Calculations on an isolated pair of neutral He and Bi atoms (lowest electronic state found, classical scattering by the repulsive part of the potential, by centre-of-mass energy) with scalar-relativistic r2SCAN (remark: not checked against measurements) yield a momentum-transfer cross section at 100 eV of 2.02 Å², a momentum-transfer cross section at 300 eV of 1.03 Å², a momentum-transfer cross section at 1000 eV of 0.436 Å² and a momentum-transfer cross section at 3000 eV of 0.172 Å². Calculations on the Ru–Pt pair (neutral atoms, isolated) (lowest-energy state found, classical scattering from the repulsive branch, as a function of c.m. collision energy) with scalar-relativistic ωB97M-V (remark: not checked against measurements) yield a momentum-transfer cross section at 100 eV of 4.96 Å², a momentum-transfer cross section at 300 eV of 3.36 Å², a momentum-transfer cross section at 1000 eV of 2.02 Å² and a momentum-transfer cross section at 3000 eV of 1.14 Å². Calculations on the N–Sn pair (neutral atoms, isolated) (lowest-energy state found, classical scattering from the repulsive branch, as a function of c.m. collision energy) with scalar-relativistic LDA (remark: not checked against measurements) yield a momentum-transfer cross section at 100 eV of 2.88 Å², a momentum-transfer cross section at 300 eV of 1.67 Å², a momentum-transfer cross section at 1000 eV of 0.824 Å² and a momentum-transfer cross section at 3000 eV of 0.367 Å². With scalar-relativistic CCSD(T), we obtain for the Se–Ru pair (neutral atoms, isolated) (lowest-energy state found, classical scattering from the repulsive branch, as a function of c.m. collision energy) (remark: not checked against measurements) a momentum-transfer cross section at 100 eV of 4.44 Å², a momentum-transfer cross section at 300 eV of 2.89 Å², a momentum-transfer cross section at 1000 eV of 1.57 Å² and a momentum-transfer cross section at 3000 eV of 0.829 Å². Calculations on the C–Cr pair (neutral atoms, isolated) (lowest-energy state found, classical scattering from the repulsive branch, as a function of c.m. collision energy) with scalar-relativistic LDA (remark: not checked against measurements) yield a momentum-transfer cross section at 100 eV of 1.80 Å², a momentum-transfer cross section at 300 eV of 1.06 Å², a momentum-transfer cross section at 1000 eV of 0.480 Å² and a momentum-transfer cross section at 3000 eV of 0.194 Å². Calculations on the O–Ru pair (neutral atoms, isolated) (lowest-energy state found, classical scattering from the repulsive branch, as a function of c.m. collision energy) with scalar-relativistic Hartree-Fock (remark: not checked against measurements) yield a momentum-transfer cross section at 100 eV of 2.48 Å², a momentum-transfer cross section at 300 eV of 1.55 Å², a momentum-transfer cross section at 1000 eV of 0.809 Å² and a momentum-transfer cross section at 3000 eV of 0.368 Å². With scalar-relativistic Hartree-Fock, we obtain for the Pt–Pb pair (neutral atoms, isolated) (lowest-energy state found, classical scattering from the repulsive branch, as a function of c.m. collision energy) (remark: not checked against measurements) a momentum-transfer cross section at 100 eV of 6.21 Å², a momentum-transfer cross section at 300 eV of 4.12 Å², a momentum-transfer cross section at 1000 eV of 2.42 Å² and a momentum-transfer cross section at 3000 eV of 1.39 Å². Calculations on an isolated pair of neutral Cd and Bi atoms (lowest electronic state found, classical scattering by the repulsive part of the potential, by centre-of-mass energy) with scalar-relativistic CCSD(T) (remark: not checked against measurements) yield a momentum-transfer cross section at 100 eV of 5.89 Å² and a momentum-transfer cross section at 300 eV of 3.92 Å². Calculations on the Ni–Cs pair (neutral atoms, isolated) (lowest-energy state found, classical scattering from the repulsive branch, as a function of c.m. collision energy) with scalar-relativistic ωB97M-V (remark: not checked against measurements) yield a momentum-transfer cross section at 100 eV of 4.27 Å², a momentum-transfer cross section at 300 eV of 2.77 Å², a momentum-transfer cross section at 1000 eV of 1.57 Å² and a momentum-transfer cross section at 3000 eV of 0.828 Å². With scalar-relativistic LDA, we obtain for an isolated pair of neutral O and Hg atoms (lowest electronic state found, classical scattering by the repulsive part of the potential, by centre-of-mass energy) (remark: not checked against measurements) a momentum-transfer cross section at 100 eV of 3.08 Å², a momentum-transfer cross section at 300 eV of 1.89 Å², a momentum-transfer cross section at 1000 eV of 0.987 Å² and a momentum-transfer cross section at 3000 eV of 0.479 Å². With scalar-relativistic ωB97M-V, we obtain for the F–Cs pair (neutral atoms, isolated) (lowest-energy state found, classical scattering from the repulsive branch, as a function of c.m. collision energy) (remark: not checked against measurements) a momentum-transfer cross section at 100 eV of 3.28 Å², a momentum-transfer cross section at 300 eV of 2.04 Å², a momentum-transfer cross section at 1000 eV of 1.00 Å² and a momentum-transfer cross section at 3000 eV of 0.464 Å². Calculations on the Hg–Bi pair (neutral atoms, isolated) (lowest-energy state found, classical scattering from the repulsive branch, as a function of c.m. collision energy) with scalar-relativistic PBE0 (remark: not checked against measurements) yield a momentum-transfer cross section at 100 eV of 6.32 Å², a momentum-transfer cross section at 300 eV of 4.24 Å², a momentum-transfer cross section at 1000 eV of 2.51 Å² and a momentum-transfer cross section at 3000 eV of 1.44 Å². With scalar-relativistic CCSD(T), we obtain for the K–Ni pair (neutral atoms, isolated) (lowest-energy state found, classical scattering from the repulsive branch, as a function of c.m. collision energy) (remark: not checked against measurements; less sure, as one determinant describes the pair poorly) a momentum-transfer cross section at 100 eV of 3.03 Å², a momentum-transfer cross section at 300 eV of 1.83 Å², a momentum-transfer cross section at 1000 eV of 0.987 Å² and a momentum-transfer cross section at 3000 eV of 0.480 Å². With scalar-relativistic r2SCAN, we obtain for the Ti–Pt pair (neutral atoms, isolated) (lowest-energy state found, classical scattering from the repulsive branch, as a function of c.m. collision energy) (remark: not checked against measurements) a momentum-transfer cross section at 100 eV of 4.10 Å², a momentum-transfer cross section at 300 eV of 2.69 Å², a momentum-transfer cross section at 1000 eV of 1.55 Å² and a momentum-transfer cross section at 3000 eV of 0.834 Å². With scalar-relativistic CCSD(T), we obtain for an isolated pair of neutral Se and Ag atoms (lowest electronic state found, classical scattering by the repulsive part of the potential, by centre-of-mass energy) (remark: not checked against measurements) a momentum-transfer cross section at 100 eV of 4.50 Å², a momentum-transfer cross section at 300 eV of 2.94 Å², a momentum-transfer cross section at 1000 eV of 1.64 Å² and a momentum-transfer cross section at 3000 eV of 0.857 Å². With scalar-relativistic PBE0, we obtain for a system of two uncharged Ta atoms in free space (lowest-energy state found, classical scattering from the repulsive branch, as a function of c.m. collision energy) (remark: not checked against measurements) a momentum-transfer cross section at 100 eV of 4.92 Å², a momentum-transfer cross section at 300 eV of 3.39 Å², a momentum-transfer cross section at 1000 eV of 2.08 Å² and a momentum-transfer cross section at 3000 eV of 1.24 Å². Calculations on the Sb–Ta pair (neutral atoms, isolated) (lowest-energy state found, classical scattering from the repulsive branch, as a function of c.m. collision energy) with scalar-relativistic LDA (remark: not checked against measurements) yield a momentum-transfer cross section at 100 eV of 5.55 Å², a momentum-transfer cross section at 300 eV of 3.60 Å², a momentum-transfer cross section at 1000 eV of 2.06 Å² and a momentum-transfer cross section at 3000 eV of 1.16 Å². With scalar-relativistic LDA, we obtain for the As–Lu pair (neutral atoms, isolated) (lowest-energy state found, classical scattering from the repulsive branch, as a function of c.m. collision energy) (remark: not checked against measurements) a momentum-transfer cross section at 100 eV of 4.57 Å², a momentum-transfer cross section at 300 eV of 2.94 Å², a momentum-transfer cross section at 1000 eV of 1.66 Å² and a momentum-transfer cross section at 3000 eV of 0.935 Å². Calculations on the Sr–Sb pair (neutral atoms, isolated) (lowest-energy state found, classical scattering from the repulsive branch, as a function of c.m. collision energy) with scalar-relativistic MP2 (remark: not checked against measurements) yield a momentum-transfer cross section at 100 eV of 5.56 Å², a momentum-transfer cross section at 300 eV of 3.39 Å², a momentum-transfer cross section at 1000 eV of 1.86 Å² and a momentum-transfer cross section at 3000 eV of 0.979 Å². Calculations on the Sb–Os pair (neutral atoms, isolated) (lowest-energy state found, classical scattering from the repulsive branch, as a function of c.m. collision energy) with scalar-relativistic MP2 (remark: not checked against measurements) yield a momentum-transfer cross section at 100 eV of 5.60 Å² and a momentum-transfer cross section at 300 eV of 3.70 Å². Calculations on an isolated pair of neutral O and Cu atoms (lowest electronic state found, classical scattering by the repulsive part of the potential, by centre-of-mass energy) with scalar-relativistic MP2 (remark: not checked against measurements) yield a momentum-transfer cross section at 100 eV of 2.14 Å², a momentum-transfer cross section at 300 eV of 1.22 Å², a momentum-transfer cross section at 1000 eV of 0.605 Å² and a momentum-transfer cross section at 3000 eV of 0.271 Å². Calculations on the K–Os pair (neutral atoms, isolated) (lowest-energy state found, classical scattering from the repulsive branch, as a function of c.m. collision energy) with scalar-relativistic ωB97M-V (remark: not checked against measurements) yield a momentum-transfer cross section at 100 eV of 4.21 Å², a momentum-transfer cross section at 300 eV of 2.65 Å², a momentum-transfer cross section at 1000 eV of 1.46 Å² and a momentum-transfer cross section at 3000 eV of 0.762 Å². With scalar-relativistic CCSD(T), we obtain for the In–Pb pair (neutral atoms, isolated) (lowest-energy state found, classical scattering from the repulsive branch, as a function of c.m. collision energy) (remark: not checked against measurements) a momentum-transfer cross section at 100 eV of 5.89 Å² and a momentum-transfer cross section at 300 eV of 3.92 Å². With scalar-relativistic ωB97M-V, we obtain for a system of two uncharged Cl atoms in free space (lowest-energy state found, classical scattering from the repulsive branch, as a function of c.m. collision energy) (remark: not checked against measurements) a momentum-transfer cross section at 100 eV of 3.30 Å², a momentum-transfer cross section at 300 eV of 1.92 Å², a momentum-transfer cross section at 1000 eV of 0.829 Å² and a momentum-transfer cross section at 3000 eV of 0.357 Å².